Computed values

When BaScTe3 [C2/m] is calculated with DFT (r2SCAN) (remark: doubtful: it relaxed to a cell whose proportions differ from the given one's by over 8%), the average high-frequency dielectric constant is 8.208 and the static refractive index n(0) averaged over directions is 2.865.
We ran PET-OMAD-S (machine-learned potential) on Ti4V2CN5 [P3m1] and found that its min. optical phonon freq. at Γ (imag. as negative) is 91.04 cm-1.
When unstrained MgSe (halite type, Fm-3m) is measured, the refractive index is 2.48 (at 589 nm). When unstrained MgSe (rock-salt, Fm-3m) is measured, the electronic permittivity is 5.95. When wurtzite MgSe (biaxially strained by +2% in the (0001) plane, cell otherwise fixed) is calculated with DFT (r2SCAN), the min. optical phonon freq. at Γ (imag. as negative) is 64.23 cm-1, the average high-frequency dielectric constant is 4.231, the static refractive index n(0) averaged over directions is 2.057 and the n_e − n_o is 0.022.
When Ir4Se3SF4 [R3m] is calculated with rVV10, the volume is 17.5 Å³ per atom.
When Mg5S3Se2 [Cm] is calculated with hybrid DFT (HSE06), the maximum zone-centre phonon frequency ω_max of the modelled cell is 365.9 cm-1.
When InGaAl2O6 [R-3] is calculated with DFT (r2SCAN) (remark: without LO-TO splitting), the highest Γ-point phonon frequency is 712 cm-1.
We ran BEEF-vdW on HfSnTe4 [C2/m] and found that its volume is 33.9 Å³ per atom.
When KBaRu2O6 [Pmmm] is calculated with MACE-MPA-0 (machine-learned potential), the G_VRH is 63.16 GPa, the Young's modulus (Voigt–Reuss–Hill average) is 167.2 GPa, the Poisson's ratio ν_H in the Hill approximation is 0.324, the polycrystalline P-wave velocity is 6.300 km/s, the transverse elastic wave velocity in the polycrystal is 3.216 km/s and the Debye temperature derived from elastic moduli is 457.4 K.
We ran hybrid DFT (HSE06) on Nb3WO8 [Pm-3m] (+2.4% uniaxial strain along [111]) and found that its near-Fermi-level density of states (DOS, window half-width ≈ 0.4 eV) is 0.694 states/eV per atom, its E_strained − E_unstrained is 1.413 meV/atom and its uniaxial stress (tension positive) is 3.231 GPa.
We ran r2SCAN-L on Sc3Ru2Au [Cmmm] and found that its calculated electronic band gap is 0.00 eV.
We ran rVV10 on ZrSn2S3Se3 [P3m1] ((0001) biaxial strain, ε = -0.5%) and found that its E_strained − E_unstrained is 0.501 meV/atom and its average in-plane normal stress (+ tensile, − compressive) is -0.642 GPa.
When AsCl2Br [P1] (external pressure of 8 GPa) is calculated with HSE06+D3, the volume is 22.6 Å³ per atom.
When Al5P4Sb [I-4] is calculated with DFT (PBEsol), the hole eff. mass (directional harmonic avg.) is 0.328 m_e, the G_VRH is 41.58 GPa, the Young's modulus (Voigt–Reuss–Hill average) is 106.0 GPa, the elastic stiffness coefficient c11 is 125.3 GPa and the elastic stiffness coefficient c12 is 50.48 GPa.
When CsCl-type CoSi [Pm-3m] ((001) biaxial strain, ε = -2.25%) is calculated with DFT (r2SCAN), the magnetic moment is 0.39 Bohr magnetons per atom.
When 2H-BaNiO3 ((10-10) biaxial strain, ε = -1.5%) is calculated with PBEsol+DMFT, the largest lasting magnetic moment of any d shell in the paramagnetic regime is 0.035 μ_B and the largest instantaneous d-shell magnetic moment is 1.178 μ_B.
When HfAg [P21/m] is calculated with HSE12s, the min. optical phonon freq. at Γ (imag. as negative) is 65.54 cm-1.
We ran DFT (r2SCAN) on Hf8Fe3Ni [P422] and found that its near-Fermi-level density of states (DOS, window half-width ≈ 0.4 eV) is 0.877 states/eV per atom, its G_VRH is 41.04 GPa, its Young's modulus (Voigt–Reuss–Hill average) is 112.2 GPa, its elastic stiffness coefficient c11 is 200.6 GPa, its elastic stiffness coefficient c12 is 164.4 GPa and its elastic stiffness coefficient c13 is 76.84 GPa.
When Mg2PtAuGa [C2/c] is calculated with PET-OMat-S (machine-learned potential), the compression modulus is 86 GPa.
When δ-Al3Ni2 [P-3m1] is calculated with DFT (r2SCAN), the volume is 13.5 Å³ per atom.
We ran MS2 on LuRh3B2 [P6/mmm] and found that its near-Fermi-level density of states (DOS, window half-width ≈ 0.2 eV) is 0.403 states/eV per atom.
We ran DFT (PBEsol) on YMn2Ga2C [P4/mmm] and found that its transverse elastic wave velocity in the polycrystal is 3.942 km/s and its Debye temperature derived from elastic moduli is 544.4 K.
When SrFeRhP2 [I-4m2] is calculated with LAK, the near-Fermi-level density of states (DOS, window half-width ≈ 0.2 eV) is 0.343 states/eV per atom.
We ran hybrid DFT (HSE06) on orthorhombic NiGe [Pnma] (+1% uniaxial strain along [001]) and found that its min. optical phonon freq. at Γ (imag. as negative) is 108.0 cm-1.
When half-Heusler TiCoSb (ε_[110] = -3%, uniaxial) is calculated with PET-OMAD-S (machine-learned potential), the volume is 16.2 Å³ per atom.